Crystal & Space group & System & Method & IP [eV] \\
\hline
astatine & - & Te$_{\mathrm{At}}$ center in a sheet, site fraction 1/32 & LDA & 6.05 \\
(11-20)-oriented hexagonal AuCaAs surface & P6$_{3}$mc, hexagonal & slab thickness = 6.6 Å & HISS & 4.95 \\
HfSnPtS6 & P312 & sheet, 1 layer & rVV10 & 6.71 \\
(010)-oriented monoclinic HgCdSe$_{2}$ surface & Cm, monoclinic & slab thickness = 4.3 Å & GGA-PBEsol & 5.50 \\
Cd5SeTe4 & I-4m2 & (100) surface, 9.1 Å film & LDA & 5.52 \\
(010)-oriented monoclinic Al$_{2}$In$_{3}$N$_{3}$P$_{2}$ surface & Cm, monoclinic & slab thickness = 3.6 Å & HSE & 6.09 \\
CsAcTe2 & R-3m & (11-20) surface, 9.7 Å film & HSE & 4.70 \\
(100)-oriented tetragonal Sn$_{4}$PbS$_{5}$ surface & I4, tetragonal & slab thickness = 4.6 Å & r²SCAN & 4.76 \\
monoclinic CoTeBr & C2/m, monoclinic & sheet, thickness 1 layer & rVV10 & 5.32 \\
(010)-oriented orthorhombic strontium metasilicate surface & Pna2$_{1}$, orthorhombic & slab thickness = 16.9 Å & LDA & 5.39 \\
(010)-oriented monoclinic AlGa$_{3}$BAs$_{5}$ surface & Cm, monoclinic & slab thickness = 7.7 Å & PBEsol+D3(BJ) & 4.98 \\
(110)-oriented cubic K$_{2}$RbP surface & Fm-3m, cubic & slab thickness = 8.4 Å & r²SCAN & 2.55 \\
(010)-oriented monoclinic ZrCu$_{2}$Tl$_{2}$S$_{4}$ surface & C2/m, monoclinic & slab thickness = 5.6 Å & HSE & 5.19 \\
(100)-oriented tetragonal TiGeO$_{4}$ surface & I-4m2, tetragonal & slab thickness = 7.4 Å & HSE & 8.41 \\
(010)-oriented monoclinic HZO surface & Pc, monoclinic & slab thickness = 15.1 Å & GGA-PBEsol & 7.10 \\
(010)-oriented monoclinic Al$_{4}$InP$_{2}$As$_{3}$ surface & Cm, monoclinic & slab thickness = 4.0 Å & HSE & 6.16 \\
LiMgCl2Br & P21/m & (010) surface, 7.5 Å film & r²SCAN & 7.96 \\
(11-20)-oriented trigonal MgKSbCl$_{6}$ surface & P312, trigonal & slab thickness = 13.4 Å & HSE & 7.37 \\
(001)-oriented monoclinic Ge$_{2}$Si$_{3}$ surface & C2/c, monoclinic & 9.3-Å-thick slab passivated with hydrogen & WC & 4.75 \\
(11-20)-oriented rhombohedral LaCsTe$_{2}$ surface & R3m, rhombohedral & slab thickness = 4.7 Å & HSE & 5.31 \\
HfLa$_{2}$MgO$_{6}$ & - & (11-20) film, thickness: approx. 11 Å & GGA-PBEsol & 5.87 \\
BaAgSeF & P4/nmm & (100) surface, 4.3 Å film & optPBE-vdW & 4.46 \\
TiHf$_{2}$Mg$_{3}$N$_{6}$ & - & (100) film, ~13 Å thick, indexed on the ordered crystal's axes & GGA-PBEsol & 4.01 \\
(001)-oriented orthorhombic InCa$_{3}$N$_{3}$ surface & Cmcm, orthorhombic & slab thickness = 5.0 Å & GGA-PBEsol & 3.57 \\